Calculated properties

## the aqueous cleavage of the Sc-O bond of ScF2(H2O)-OSc(OH)2(H2O) (a cluster model of Sc2O3) by water, 3 further explicit waters, in pure water, hydrolysis
LC-ωPBE-D3(BJ)/SMD//B3LYP-D4 results
remark: this method missed its lab check; the metal has fewer neighbors than in many solids, so may react far more easily than its film; the metal may hold too few waters; ωB97M-V's barriers on metals are below measured ones; forms with a further bridge, which can be much lower, were left out
Gibbs free energy barrier at 25 °C (largest rise from the reactants or any preceding minimum): 52.7 kJ mol⁻¹
log10 of the reaction rate per bond in 1/s from the Eyring equation for pure water at 25 °C: 3.6